DFT results

Within SCAN+rVV10, the neutral point defect V_P (site 1 of 3) in In5GaP6 (C2) (supercell size: 36 atoms, reference: pure elements) (remark: doubtful: it includes the strain energy of another functional's geometry) is found to have an E_form of 2.84 eV. Within MS-B86bl, the neutral point defect V_Sb in Ga4PAs2Sb (P-4m2) (supercell size: 32 atoms, reference: pure elements) is found to have an E_form of 2.58 eV. Within DFT-PBEsol, the neutral point defect V_Al (site 4 of 4) in FeAl5 (P2_1/m) (Fe-rich limit, 36-atom supercell) is found to have an E_form of 1.65 eV. The neutral point defect V_Ga (site 1 of 7) in Ga7PSb6 (P1) (supercell size: 28 atoms, reference: pure elements) was studied in mBEEF (remark: doubtful: it includes the strain energy of another functional's geometry), where its E_form equals 2.82 eV.